DFT results

[HISS] Ge dangling bond with three Ge back-bonds in the near-interface region of Ge(001) covered by Al2O3, 0.7 Å into the Ge from interface 1, the upper (001) face of Ge against Al2O3, total charge 0, reaction: Ge-H + H2O → Ge-OH + H2 (remark: one path at one site in one model; an end point may not be fully relaxed; more than one step, with one saddle converged; not checked against measurements): ETS − [E(neutral passivated site) + E(H2O, gas)] = 1.79 eV
[HISS] Si dangling bond with three Si back-bonds in the near-interface region of Si(001) covered by HfO2, 0.6 Å into the Si from interface 1, the upper (001) face of Si against HfO2, total charge 0, reaction: Si-F + H2O → Si-OH + HF (remark: one path at one site in one model; the bonds that change differ from those named; an end point may not be fully relaxed; more than one step, with one saddle converged; not checked against measurements): ETS − [E(neutral passivated site) + E(H2O, gas)] = 0.92 eV
[r2SCAN+rVV10] Si dangling bond back-bonded to two N and one O near the Si4O5N2/Si(001) interface, 1.9 Å into the amorphous Si4O5N2 from interface 1, total charge 0, reaction: Si-Cl + H2O → Si-OH + HCl (remark: one path at one site in one model; more than one step, with one saddle converged; not checked against measurements): ETS − [E(neutral passivated site) + E(H2O, gas)] = 1.15 eV
[RPBE] Si dangling bond with three Si back-bonds in the near-interface region of Si(001) covered by HfSiO4, 0.5 Å into the Si from interface 2, the lower (001) face of Si against HfSiO4, total charge 0, reaction: Si-Cl + H2O → Si-OH + HCl (remark: one path at one site in one model; more than one step, with one saddle converged; not checked against measurements): ETS − [E(neutral passivated site) + E(H2O, gas)] = 1.48 eV